DFT results

4H-SiC in P63mc, interstitial C next to interstitial O, net spin 1 μB at charge +1 and 0 μB at charge 0; hybrid DFT (HSE06); (+/0) defect level above the top of the valence band: 2.00 eV; (+/0) defect level below the bottom of the conduction band: 1.14 eV
cubic Al1 As8 Ga7 in No. 216, Siᵢ defect, ordered phase of the alloy; r²SCAN with HSE06 band edges (remark: a lower state may be missing; spin-orbit coupling matters here, and is left out); (2+/0) defect level above the top of the valence band: 0.83 eV; (2+/0) defect level below the bottom of the conduction band: 0.66 eV
indium interstitial in amorphous LaAlO₃, average of the lowest-energy sites of the cells; DFT (r2SCAN) (remark: not checked against measurements; a learned potential made the glass; charge or spin leaves the guest in some cells); (+/0) defect level above the top of the valence band: 3.50 eV
Ga1 N1, V(Ga)-Fe(Ga) complex, energetically preferred configuration in each charge state; DFT (r2SCAN) (remark: the spin is unsure; not checked against measurements); (+/0) defect level above the top of the valence band: 0.15 eV; ∂(ε(+1/0) − E_VBM)/∂P: -13 meV/GPa; shift per unit pressure of the (+1/0) trap depth measured from the conduction band edge, EC − ET: 49 meV/GPa